DFT results

compound, space group, functional, density of states at the Fermi level [per eV per atom]
AgNp2I8, C2/m, r2SCAN+rVV10, 0.33